Simulation summary

When C14 ScMn2 (space group P63/mmc) (no spin) is calculated with r2SCAN, the formation energy is 0.19 eV per atom.